Computed values

[AM05] Rb₂SnH₆ [#225]: m_e* = 0.42 m_e
[AM05] Mg4OTe3 [R3m]: m_e* = 0.21 m_e
[PBEsol] Ag₄SrPbO₄ [#5]: m_e* = 0.64 m_e
[BLYP] Pb₂CdSnTe₄ [#160] (remark: doubtful: it relaxed to a cell whose proportions differ from the given one's by over 8%): m_e* = 0.22 m_e
[SCAN+rVV10] K₃SbTe₄ [#217]: m_e* = 0.40 m_e
[mBJ] MgTlSbCl₆ [#149]: m_e* = 1.64 m_e
[HSE06] InAl3P3Sb [P3m1] (remark: doubtful): m_e* = 0.21 m_e
[PBEsol] ScInS₂ [#194] (remark: doubtful: the gap is so narrow that the bands may be inverted): m_e* = 0.38 m_e
[PBEsol] BaLaCuS₂Se [#63]: m_e* = 0.78 m_e
[TASK] Rb₃AuI₄ [#65]: m_e* = 1.13 m_e
[PBEsol] Li6AsO5I [F-43m]: m_e* = 0.52 m_e
[r2SCAN] Na₆H₄IBr [#12] (remark: doubtful): m_e* = 0.54 m_e
[BEEF-vdW] CdAl4P4Te [R3m]: m_e* = 0.37 m_e
[PBEsol] Na₃In₃Se₂S₄ [#12]: m_e* = 0.16 m_e
[r2SCAN+D3(BJ)+SOC] half-Heusler ZrIrSb: m_e* = 0.41 m_e
[r2SCAN+SOC] AuAgF₆ [#149]: m_e* = 1.37 m_e
[HSE06] Ag₂ZnPbS₄ [#82]: m_e* = 0.13 m_e
[LDA] Sr₂MgTe₃ [#164]: m_e* = 0.34 m_e
[r2SCAN] In₃BiTa₄O₁₆ [#1]: m_e* = 1.36 m_e
[r2SCAN] ZnInGaS₄ [#82]: m_e* = 0.23 m_e
[r2SCAN] ordered Ba₀.₅Sr₀.₅Ga₂O₄ [#162]: m_e* = 0.36 m_e
[LDA] BaSrCdB₂O₆ [#8]: m_e* = 0.46 m_e
[r2SCAN+SOC] Na₂HfBrI₅ [#107] (remark: doubtful): m_e* = 1.21 m_e
[LDA] ordered MgS₀.₂₅Se₀.₂₅Te₀.₅ [#160]: m_e* = 0.20 m_e